compound	symmetry	case	theory	remark	result
RuCp2 adsorbed on α-cristobalite SiO2(101) with 4.9 Cl per nm²	-	coverage 0.61 × 10¹⁴ cm⁻², molecular state	HSE06-D3//r2SCAN+rVV10	not checked against measurements	energy of adsorption, negative when adsorption is favorable -0.52 eV
otherwise bare AlN(0001) with a 2x2 array of Al adatoms	-	reaction PH3(g) → PH2* + H* (dissociative adsorption; PH2 goes to the Al rest atom and H to the Al adatom) at an adatom and the nearest rest atom (bare Al and bare Al), 1.00 nm² supercell	HSE06-D3(BJ)//r2SCAN+rVV10	not checked against measurements	adsorption energy prior to reaction (negative values indicate binding) -1.64 eV
monoclinic ZrO2	P21/c	P on O's site, on the 4e site with 3 Zr + 1 O neighbours at a mean 2.21 Å	DD-RSH-CAM	-	dNN(P–O) at q = +7 1.55 Å; off-center displacement of P (charge state +7) 2.27 Å
Co_Al defect at the Σ9 (221)[1-10] symmetric tilt GB in CsCl-type NiAl	-	solute concentration per unit boundary area: 1.35 nm⁻²	r2SCAN + Landauer transport	this method missed its lab check on pure metals' clean boundaries; a lower structure may exist; what a magnetic solute adds depends strongly on the functional; may not be converged	solute contribution to the specific grain boundary resistance 0.080 fΩ m²; resistance–area product (RA) 1.19 fΩ m²; mean electron reflectivity 55.9 %; G/A (Landauer) 0.4678 ×10¹⁵ S/m²
adsorbate-free In2O3(111) in the bixbyite structure	-	reacted MoF6 (split into F5MoO (with O from the slab, on In) and F (on In)), surface concentration Γ = 0.56 nm⁻²	r2SCAN on r2SCAN+rVV10 geometries	other products may be lower	change in vacuum level on adsorption (after minus before) 0.26 eV
gaseous Al(NEt2)3	-	name: tris(diethylamido)aluminium	G0W0@ωB97X-D3(BJ)//ωB97X-D3(BJ)	not checked against measurements	binding energy of the occupied level numbered 20 from the HOMO, degenerate sets counted once 27.1 eV
SiCl2(ads) → SiCl(ads) + Cl(ads) on Mo3Si(110) (Si termination, Si precoverage 14.8 nm⁻²)	-	surface cell area 1.35 nm²	RPBE//rev-vdW-DF2	not checked against measurements; an adsorbed state may be short-lived; the surface itself rearranges; the layer rearranges into a higher form than its reference, and a lower one may exist; the layer has a lower arrangement that the search missed	ΔE_rxn (species adsorbed separately) -0.09 eV
Si(100)-(2×1) with one OH and one H coadsorbed on each dimer in a non-alternating arrangement along the row	-	surface O atom (bonded to Si, and to Si of the adsorbate; level with the adsorbate-free surface's top heavy atom) beside the adsorbed product of the step O-H* + SiH2(NEt2)2 → O-SiH2(NEt2)* + HNEt2, surface concentration Γ = 0.85 nm⁻²	r2SCAN ΔSCF on r2SCAN+rVV10 geometries	its lab check passed, but had no case like this; the surface is metastable, as it has a lower form; the product may have lower forms	O 1s core ionization energy (relative to the vacuum level of the surface with no adsorbate, calibrated using one experimental peak) 536.19 eV
otherwise clean GaP(110)	-	reaction CH3* + H* → CH4(g) (recombinative desorption) at two bonded surface atoms (Ga-CH3 and P-H), 1.25 nm² supercell	rev-vdW-DF2//r2SCAN+rVV10	not checked against measurements	energy of reaction including desorption of the gaseous product 0.08 eV; reaction energy excluding product desorption -0.08 eV; energy cost of releasing the product molecule from the surface into the gas phase 0.16 eV
freestanding Hf0.5Zr0.5O2 membrane with (101) faces and 6 cation layers, derived from the tetragonal P42/nmc polymorph	-	indexing cell 3.6 × 3.6 × 5.2 Å, Hf–Zr alternating-plane order, bare faces, 2 Sc-for-Hf and 1 O vacancy per 45 Å² cell, dopants in the second cation layer from the surface	r2SCAN+rVV10	not checked against measurements; the doped film is only metastable	dopant-induced mean bond-vector change of cation layer 1 (layers counted from the face near the dopants) 0.51 Å; dopant-induced mean bond-vector change of cation layer 2 (layers counted from the face near the dopants) 0.29 Å; dopant-induced mean bond-vector change of cation layer 3 (layers counted from the face near the dopants) 0.08 Å; dopant-induced mean bond-vector change of cation layer 4 (layers counted from the face near the dopants) 0.02 Å; dopant-induced mean bond-vector change of cation layer 5 (layers counted from the face near the dopants) 0.01 Å; dopant-induced mean bond-vector change of cation layer 6 (layers counted from the face near the dopants) 0.02 Å
ScF3(100) at its fivefold site	-	ligand transfer F* + HI → I* + HF, which hands I to a top Sc atom (originally bonded to 5 F), 1.62 nm² surface cell	r2SCAN+rVV10	not checked against measurements	overall reaction energy, separated reactants to separated products 0.00 eV; energy of the adsorbed products relative to the separated reactants, before desorption -0.34 eV; reaction energy of the product desorption step 0.34 eV
3C-SiC(001)-2×1 with H on all other surface sites	-	reaction SiH2Cl2(g) → SiHCl2* + H* (dissociative adsorption) at the two atoms of one dimer (bare Si and bare Si), 1.52 nm² surface cell	rev-vdW-DF2//r2SCAN+rVV10	r2SCAN+rVV10 missed its lab check on barriers; a barrierless path may exist	transition-state energy relative to the adsorbed state 0.18 eV; ΔETS with reactants at infinite separation as reference -0.27 eV; reverse reaction barrier 2.59 eV; effective energy barrier (largest climb from any state to any later state on the path) 0.18 eV
SnSSe stacked AbC BaC on a SnSe2 layer, its Se side down and S side up (Se-Sn-S)	-	stacking notation starts at the bottom, capitals mark anions, common in-plane lattice imposed on the layers	rev-vdW-DF2	not checked against measurements	valence band maximum with respect to the top-surface vacuum level -6.395 eV; conduction band edge Ec relative to the vacuum level on the upper side -5.874 eV
the aqueous conversion of [Ba(C2HO4)(H2O)7]⁺ (tricapped trigonal prismatic, singlet, ligand bound by 2 carboxyl O, protonated at carboxyl O) to [Ba(C2HO4)(H2O)8]⁺ (tricapped trigonal prismatic, singlet, ligand bound by 1 carboxyl O, protonated at carboxyl O)	-	balanced by liquid water; ligand, in any protonation state: oxalate	LC-ωPBE-D3(BJ)/SMD//B3LYP-D4 with no outer waters	not checked against measurements	ΔG° at 25 °C 24.5 kJ/mol
magnesia	-	silver-on-magnesium substitution, spin state with total moment 1 μB for defect charge 0 and 0 μB for defect charge -1	DD-r2SCAN	such values missed their lab check	photoluminescence linewidth at 0 K for recombination of a conduction-band electron with the defect in charge state 0 0.77 eV; emission FWHM at 0 K for hole capture in charge state -1 0.67 eV
InGaZnO4 glass	-	reaction Zn-O + H2 → Zn-H + H-O of one molecule with one Zn-O bond, single 2.05 Å bond chosen for low ETS, 4 O around the attacked Zn, 2 Ga and 2 Zn around the leaving O, whose other bonds make 99°, 113° and 126° with this one	PBE0-D3(BJ) on r2SCAN+rVV10 geometries	a learned potential made the glass	theoretical Γ-point band gap of the cell before the molecule is introduced 3.34 eV; theoretical reactant-state energy gap of the cell at the Gamma point (molecule alongside) 3.41 eV
atomic O adsorbed on Rh(211) precovered with 1.7 (MeCp) per nm²	-	1.78 nm² cell	r2SCAN+rVV10//rev-vdW-DF2	the same calculation in rev-vdW-DF2 missed its lab check on clean surfaces; the layer has a lower arrangement that the search missed; the slab's lower magnetic state isn't used; the clean surface's cell may differ in width	ΔΔE_ads vs. clean surface (positive = weaker binding) -0.05 eV
tungsten disulphide	-	lattice S atom given an initial recoil energy, 2H, 3-fold W-coordinated PKA, 150 atoms, T = 0 K, r2SCAN+rVV10 lattice constants, PKA direction [0.7 0.3 -1 0.48] at 31° to a bond, impact parameter 0.8 Å on the S atom 4.4 Å ahead, one run, E_PKA = 56.3 eV	r2SCAN molecular dynamics	-	displacement of the primary knock-on atom from its lattice site at 3.71 fs 0.67 Å; displacement of the primary knock-on atom from its lattice site at 5.7 fs 1.01 Å; displacement of the primary knock-on atom from its lattice site at 7.94 fs 1.33 Å; displacement of the primary knock-on atom from its lattice site at 12.21 fs 1.85 Å; displacement of the primary knock-on atom from its lattice site at 17.41 fs 2.47 Å; displacement of the primary knock-on atom from its lattice site at 26.64 fs 3.43 Å
adsorbed TaI5 on the Si-terminated (10-12) surface of TaSi2 at a preadsorbed Si coverage of 11.8 atoms nm⁻²	-	surface cell area 1.53 nm²	rev-vdW-DF2	an adsorbed state may be short-lived	shortest Ta-Si distance (adsorbate Ta, surface Si) 2.60 Å; shortest I-Si distance (adsorbate I, surface Si) 2.57 Å; maximum Ta-I bond length within the adsorbate 3.09 Å
alpha-Al2O3	R-3c	Ca on Al's site next to La on Al's site, charge -1, atom: Ca with 6 O at 2.05 to 2.35 Å, part of the defect	HSE06 ΔSCF on r2SCAN geometries	such values missed their lab check, which had only other elements	ΔEB(Ca 2p) relative to Ca_Al (q = -1) 0.17 eV
Si substituting for Hf paired with an O vacancy at the 180° domain wall on (010) in polar orthorhombic (Pca2₁) HfO2	-	tetragonal mode preserved across the wall, polar layers in registry, charge state 0, defect pair at (0, 0, 0) and (0.25, -0.25, 0.25) in the nonpolar parent cell, 3-fold coordinated O site, one pair per 53 Å² of wall, wall motion with O remaining inside its cation tetrahedron	HSE06 on r2SCAN+rVV10 geometries	not checked against measurements	clean-wall barrier for an equal wall area 0.254 eV
gaseous SiF2(NHMe)	-	name: difluoro(methylamido)silicon	G0W0@ωB97X-D3(BJ)//ωB97X-D3(BJ)	not checked against measurements	binding energy of the occupied level numbered 7 from the HOMO, degenerate sets counted once 15.7 eV; binding energy of the occupied level numbered 8 from the HOMO, degenerate sets counted once 15.7 eV; binding energy of the occupied level numbered 9 from the HOMO, degenerate sets counted once 16.4 eV; binding energy of the occupied level numbered 10 from the HOMO, degenerate sets counted once 17.2 eV; binding energy of the occupied level numbered 11 from the HOMO, degenerate sets counted once 17.7 eV; binding energy of the occupied level numbered 12 from the HOMO, degenerate sets counted once 19.3 eV
hexagonal lanthana	-	complex of an yttrium-on-lanthanum substitution and a hafnium-on-lanthanum substitution, charge 0, spin 1/2, about C1 symmetry, nucleus: Y with 5 O at 2.22 to 2.43 Å, part of the defect, 3.58 Å from the atom with the most spin	PBEsol on HSE06 geometries	-	N↑ − N↓ in the atom's Voronoi cell 0.063 electrons
a-In–Ga–Zn–O with cation ratio In:Ga:Zn = 2:1:3	-	O atom (neighbours In at 2.15 Å (which has 6 O), In at 2.15 Å (6 O), In at 2.18 Å (5 O), In at 2.19 Å (5 O); 2.98 Å from the defect) at an O vacancy holding one H (charge +1; as H on metal; the missing O was bonded to 2 In and 2 Zn; nearest metals Zn at 2.0 Å, In at 2.3 Å, In at 2.3 Å, Zn at 3.0 Å and Zn at 3.1 Å)	r2SCAN meta-GGA	such values missed their lab check; a learned potential made the glass	¹⁷O quadrupole coupling C_Q (eQV_zz/h) 1.93 MHz; η (EFG) 0.80